transition-state theory on r²SCAN+rVV10 predicts that the etch step (*O)2SiF2 + CH3F(g) → (*O)SiF3 + *OCH3 (CH3F breaking the Si-O back bond) on low-quartz SiO₂ (0001) surface capped with F at 9.7 atoms per nm² (periodic slab with a lateral area of 1.44 nm²) (remark: this method missed its lab check on barriers) has a log10 of the forward rate per vacant site (s⁻¹) from the gas at a reactant partial pressure of 1 Torr and 25 °C of -40.3, a log10 of the forward rate per vacant site (s⁻¹) from the gas at a reactant partial pressure of 1 Torr and 250 °C of -22.4, a log10 of the forward rate per vacant site (s⁻¹) from the gas at a reactant partial pressure of 1 Torr and 600 °C of -12.7, a log10 k (k in s⁻¹, reaction from the adsorbed state, 25 °C) of -33.8 and a log10 k (k in s⁻¹, reaction from the adsorbed state, 250 °C) of -14.7.